First-principles data

ordered FeSe₀.₅S₁.₅ (Pmn2₁, #31) by r2SCAN+rVV10 -> calculated bandgap energy 1.15 eV
gallium chromium oxide GaCrO₃ (R3c, #161) by r2SCAN+rVV10 -> calculated bandgap energy 2.57 eV